Calculated properties

DFT (r2SCAN) gives MgSi12C12 (space group P3m1) (temperature: 300) a r2SCAN Boltzmann-transport lattice thermal conductivity κl along the best-conducting direction at 300 K of 153.73 W m-1 K-1, an isotope-pure κph at T = 300 K, averaged over directions (BTE, r2SCAN) of 141.37 W m-1 K-1, a four-phonon scattering fraction for heat-carrying modes at 300 K from the Boltzmann transport equation with r2SCAN of 4.1 %, a phonon mean-free-path at a normalised accumulated thermal conductivity of 0.5 at 300 K (Peierls–Boltzmann equation, r²SCAN) of 114.8 nm, a phononic thermal conductivity κph parallel to the crystallographic a axis at 300 K from the BTE at the r2SCAN level of 153.73 W m-1 K-1 and a BTE-calculated b-direction phonon thermal conductivity κph at 300 K in r2SCAN of 153.73 W m-1 K-1. r²SCAN+rVV10 gives the (100) facet of ordered RbBr0.5Cl2.5 (space group Pmn21) a surface energy σ of 0.2 J/m².